First-principles data

compound & case & method & remark & VBM at Γ relative to the vacuum level above [eV] & layer-resolved VBM weight (layer 1, numbered bottom to top) [%] & layer-resolved VBM weight (layer 2, numbered bottom to top) [%] & layer-resolved VBM weight (layer 3, numbered bottom to top) [%] & layer-resolved VBM weight (layer 4, numbered bottom to top) [%] & E$_{CBM}$(0.56 Γ→K) − E$_{vac}$ (top side) [eV] \\
\hline
4-layer MoSe$_2$ with AbA CaC BcB CbC stacking & site order: bottom to top, uppercase = anion & rev-vdW-DF2 with spin-orbit coupling & not checked against measurements & -5.178 & 21 & 52 & 24 & 3 & -4.278 \\